First-principles data

[r²SCAN+rVV10] Au(111) surface carrying 10.3 adsorbed fluorine atoms per nm², with no termination before adsorption, reaction HF(g) → F(surface) + 1/2 H2(g), lateral cell area of 0.87 nm² (remark: this method missed its lab check; a rebuilt layer, which a real surface needn't reach): mean energy change of the reaction on going from zero to this coverage = 0.99 eV
[HSE06 on r²SCAN+rVV10 geometries] PtSSe/PtSe₂ heterobilayer (top/bottom) in AbC/AcB stacking, upper layer Se-Pt-S bottom to top, anion positions in capital letters, lowest plane first, strained to remove the lattice mismatch (remark: not checked against measurements): calculated energy gap = 1.5 eV
[r²SCAN+rVV10] Ge(100)-(2×1), with one OH and one H on each dimer, and every OH on the same side of the row, gain peak (mostly the O-H stretch of weakly hydrogen-bonded OH bonded to Ge) in the infrared difference spectrum (after less before, reacting groups only, field normal to the surface, 20 cm-1 line width) of the step O-H* + HfCl4 → O-HfCl3* + HCl, 1.3 nm² cell (remark: the product may have lower forms): harmonic vibrational frequency = 3702 cm⁻¹
[rev-vdW-DF2] bare rutile SnO2(110), ordered monolayer of the phosphonic acid C8H19O3P (R-PO(OH)2 → RPO3H* + H*, R = octyl, H* on a surface anion), 3.11 molecules per nm², 2 per cell (remark: this kind of calculation missed its lab check; sensitive to the slab's thickness; such changes were mostly too negative; a proton has passed between the heads, so the equation gives their average form): change in work function after coating, taken as the vacuum-level step with band bending neglected = -1.38 eV